formula, symmetry, theory, result
Sc2TiZn, P4/mmm, PET-MAD-S 1.6 (machine-learned potential), c44 65.98 GPa; isotropic Poisson ratio (VRH) 0.258; longitudinal sound speed in the polycrystalline material 5.458 km s⁻¹; polycrystalline shear wave velocity 3.117 km s⁻¹; θD from elastic constants 381.7 K
Sc2Te2S, R-3m, r²SCAN+D3(BJ), lowest zone-center optical phonon frequency (negative if imaginary) 57.03 1/cm
Ta2CuRuNi2Ga2, C222, PET-OMat-S (machine-learned potential), bulk elastic modulus 188 GPa
Sn2Se3, P-3m1, HSE06, calculated E_gap 0.00 eV